SiGe (F-43m) with P replacing 1.56% of the Ge atoms (3.7×10²⁰ cm⁻³), ordered alloy, neutral dopants in a periodic supercell, undoped r2SCAN lattice parameters, without SOC
functional: HSE06 on r²SCAN geometries
remark: this method missed its lab check
EF − E_VBM: 1.214 eV
electron effective mass from the plasma frequency: 0.333 m_e
bare plasma frequency ωp: 1.23 eV

Si3Ge:As (P-4m2, [As] = 7.5×10²⁰ cm⁻³, 6.25% of Ge sites), ordered alloy, neutral dopants in a periodic supercell, undoped r2SCAN lattice parameters, without SOC
functional: TASK on r²SCAN geometries
remark: the same calculation in HSE06 missed its lab check; the sampled k-points may miss some valleys
EF − E_VBM: 1.193 eV
electron effective mass from the plasma frequency: 0.437 m_e
bare plasma frequency ωp: 1.54 eV

monoclinic Ga2O3 (β phase, C2/m) with a substitutional Si density of 6.3×10²⁰/cm³ (1.67% of the Ga lattice sites), neutral dopant in a periodic supercell, site coordinated by 4 O, undoped r2SCAN lattice parameters, without SOC
functional: r²SCAN
remark: the same calculation in HSE06 missed its lab check
EF − E_VBM: 3.790 eV
blue shift of the absorption edge: 0.833 eV
electron effective mass from the plasma frequency: 0.392 m_e
bare plasma frequency ωp: 1.49 eV

SnO2:As (P42/mnm, 6.25% of the Sn sublattice, [As] = 1.7×10²¹ cm⁻³), neutral dopants in a periodic supercell, undoped r2SCAN lattice parameters, without SOC
functional: r²SCAN
remark: the same calculation in HSE06 missed its lab check; the Fermi level is uncertain
EF − E_VBM: 2.683 eV
blue shift of the absorption edge: 1.133 eV

Si3Ge (P-4m2) with Sb on 6.25% of the Ge sites (7.5×10²⁰ cm⁻³), ordered alloy, periodic array of neutral dopants, at the undoped r2SCAN lattice, no spin-orbit coupling
functional: HSE06 on r²SCAN geometries
remark: this method missed its lab check; the sampled k-points may miss some valleys
EF − E_VBM: 1.271 eV
electron effective mass from the plasma frequency: 0.428 m_e
bare plasma frequency ωp: 1.56 eV

3C-SiC (F-43m) with Te on 3.7% of the Si sites (1.8×10²¹ cm⁻³), periodic array of neutral dopants, at the undoped r2SCAN lattice, site symmetry -43m, no spin-orbit coupling
functional: LAK on r²SCAN geometries
remark: the same calculation in HSE06 missed its lab check; another form is close in energy, and other methods may prefer it; the Fermi level is uncertain
EF − E_VBM: 2.908 eV

N-site-doped GaN (P63mc, [O]/([O]+[N]) = 6.25%, N_O = 2.7×10²¹ cm⁻³), neutral dopants in a periodic supercell, undoped r2SCAN lattice parameters, without SOC
functional: HSE06 on r²SCAN geometries
remark: this method missed its lab check; the Fermi level is uncertain
EF − E_VBM: 4.557 eV
blue shift of the absorption edge: 1.697 eV

crystalline GaAs (F-43m) containing 6.25 Se_As impurities per hundred As sites (1.4×10²¹ cm⁻³), neutral dopants in a periodic supercell, undoped r2SCAN lattice parameters, without SOC
functional: LAK on r²SCAN geometries
remark: the same calculation in HSE06 missed its lab check; the Fermi level is uncertain; the sampled k-points may miss some valleys
EF − E_VBM: 2.106 eV
blue shift of the absorption edge: 0.759 eV

bulk Si (Fd-3m) containing Bi_Si defects at a site fraction of 0.781% (3.9×10²⁰ cm⁻³), neutral dopants in a periodic supercell, undoped r2SCAN lattice parameters, without SOC
functional: TASK on r²SCAN geometries
remark: the same calculation in HSE06 missed its lab check
EF − E_VBM: 1.135 eV
electron effective mass from the plasma frequency: 0.322 m_e
bare plasma frequency ωp: 1.29 eV

SnO2:Sb (P42/mnm, 4.17% of the Sn sublattice, [Sb] = 1.1×10²¹ cm⁻³), neutral dopants in a periodic supercell, undoped r2SCAN lattice parameters, without SOC
functional: r²SCAN
remark: the same calculation in HSE06 missed its lab check; the Fermi level is uncertain
EF − E_VBM: 2.945 eV
blue shift of the absorption edge: 1.351 eV

SnO2 (P42/mnm) with P on 4.17% of the Sn sites (1.1×10²¹ cm⁻³), periodic array of neutral dopants, at the undoped r2SCAN lattice, no spin-orbit coupling
functional: r²SCAN
remark: the same calculation in HSE06 missed its lab check
EF − E_VBM: 2.773 eV
blue shift of the absorption edge: 1.179 eV
electron effective mass from the plasma frequency: 0.404 m_e
bare plasma frequency ωp: 1.98 eV

W-doped In2O3 (Ia-3, 9.5×10²⁰ cm⁻³, 3.12% of In sites substituted), ordered array of neutral impurities, 6 nearest-neighbor O, pure host's r2SCAN lattice, local symmetry 2, spin-orbit coupling neglected
functional: LAK on r²SCAN geometries
remark: the same calculation in HSE06 missed its lab check; another form is close in energy, and other methods may prefer it
EF − E_VBM: 3.127 eV
blue shift of the absorption edge: 1.218 eV
electron effective mass from the plasma frequency: 0.408 m_e
bare plasma frequency ωp: 1.80 eV

Hf-doped InGaZnO4 (R3m, 25% of In sites substituted, 3.1×10²¹ cm⁻³), non-SOC calculation, crystal with distinct Ga and Zn layers, ordered array of charge-neutral dopants, undoped lattice constants from r2SCAN
functional: LAK on r²SCAN geometries
remark: the same calculation in HSE06 missed its lab check
EF − E_VBM: 3.877 eV
blue shift of the absorption edge: 1.904 eV
electron effective mass from the plasma frequency: 0.695 m_e
bare plasma frequency ωp: 2.47 eV

Ge (Fd-3m) with As on 0.781% of the Ge sites (3.4×10²⁰ cm⁻³), periodic array of neutral dopants, at the undoped r2SCAN lattice, no spin-orbit coupling, conduction band edge taken at L
functional: LAK on r²SCAN geometries
remark: the same calculation in HSE06 missed its lab check; the Fermi level is uncertain; the sampled k-points may miss some valleys
EF − E_VBM: 1.003 eV
blue shift of the absorption edge: 0.238 eV

Al-doped InGaZnO4 (R3m, 11.1% of Zn sites substituted, 1.4×10²¹ cm⁻³), non-SOC calculation, crystal with distinct Ga and Zn layers, ordered array of charge-neutral dopants, undoped lattice constants from r2SCAN
functional: r²SCAN
remark: the same calculation in HSE06 missed its lab check
EF − E_VBM: 3.171 eV
blue shift of the absorption edge: 1.435 eV
electron effective mass from the plasma frequency: 0.469 m_e
bare plasma frequency ωp: 2.00 eV

heavily phosphorus-doped 3C-SiC (F-43m, doping concentration 3.0×10²¹ cm⁻³, 6.25% C-site substitution), neutral dopants in a periodic supercell, undoped r2SCAN lattice parameters, without SOC
functional: r²SCAN
remark: the same calculation in HSE06 missed its lab check; the Fermi level is uncertain
EF − E_VBM: 2.394 eV

β-phase Ga2O3 (C2/m) at a doping level of 1.6×10²¹ cm⁻³ (I substituting for 2.78% of the O atoms), periodic array of neutral dopants, site beside 3 Ga (1 of them tetrahedral), at the undoped r2SCAN lattice, no spin-orbit coupling
functional: HSE06 on r²SCAN geometries
remark: this method missed its lab check; forms that distort the whole host were lower; the Fermi level is uncertain
EF − E_VBM: 5.586 eV
blue shift of the absorption edge: 1.461 eV

Si3Ge (P-4m2) doped to a level of 3.8×10²⁰/cm³ by replacing 3.12% of its Ge with P, ordered alloy, neutral dopants in a periodic supercell, undoped r2SCAN lattice parameters, without SOC
functional: HSE06 on r²SCAN geometries
remark: this method missed its lab check; the sampled k-points may miss some valleys
EF − E_VBM: 1.149 eV
electron effective mass from the plasma frequency: 0.422 m_e
bare plasma frequency ωp: 1.11 eV

SnO2 (P42/mnm) with W on 6.25% of the Sn sites (1.7×10²¹ cm⁻³), periodic array of neutral dopants, at the undoped r2SCAN lattice, no spin-orbit coupling
functional: TASK on r²SCAN geometries
remark: the same calculation in HSE06 missed its lab check; dopant states pin the Fermi level, so the carrier count is an estimate
EF − E_VBM: 3.467 eV
blue shift of the absorption edge: 0.914 eV

In2O3 (Ia-3) with W on 6.25% of the In sites (1.9×10²¹ cm⁻³), periodic array of neutral dopants, site beside 6 O, at the undoped r2SCAN lattice, site symmetry 2, no spin-orbit coupling
functional: r²SCAN
remark: the same calculation in HSE06 missed its lab check; another form is close in energy, and other methods may prefer it
EF − E_VBM: 3.434 eV
blue shift of the absorption edge: 1.800 eV
electron effective mass from the plasma frequency: 0.513 m_e
bare plasma frequency ωp: 2.26 eV

Ge (Fd-3m) with Sb on 0.463% of the Ge sites (2.0×10²⁰ cm⁻³), periodic array of neutral dopants, at the undoped r2SCAN lattice, no spin-orbit coupling, conduction band edge taken at L
functional: LAK on r²SCAN geometries
remark: the same calculation in HSE06 missed its lab check; the sampled k-points may miss some valleys
EF − E_VBM: 0.941 eV
blue shift of the absorption edge: 0.163 eV
electron effective mass from the plasma frequency: 0.152 m_e
bare plasma frequency ωp: 1.35 eV

ZnO (P63mc) with Hf on 2.08% of the Zn sites (8.8×10²⁰ cm⁻³), periodic array of neutral dopants, at the undoped r2SCAN lattice, no spin-orbit coupling
functional: r²SCAN
remark: the same calculation in HSE06 missed its lab check
EF − E_VBM: 2.646 eV
blue shift of the absorption edge: 1.591 eV
electron effective mass from the plasma frequency: 0.528 m_e
bare plasma frequency ωp: 2.15 eV

In2O3 (Ia-3) with H on 4.17% of the O sites (1.9×10²¹ cm⁻³), periodic array of neutral dopants, at the undoped r2SCAN lattice, no spin-orbit coupling
functional: LAK on r²SCAN geometries
remark: the same calculation in HSE06 missed its lab check; the Fermi level is uncertain
EF − E_VBM: 3.578 eV
blue shift of the absorption edge: 1.689 eV

Si3Ge:As (P-4m2, [As] = 2.5×10²⁰ cm⁻³, 0.694% of Si sites), ordered alloy, periodic array of neutral dopants, site beside 2 Si and 2 Ge, at the undoped r2SCAN lattice, site symmetry mm2, no spin-orbit coupling
functional: r²SCAN
remark: the same calculation in HSE06 missed its lab check; another form is close in energy, and other methods may prefer it; the sampled k-points may miss some valleys
EF − E_VBM: 0.797 eV
electron effective mass from the plasma frequency: 0.437 m_e
bare plasma frequency ωp: 0.890 eV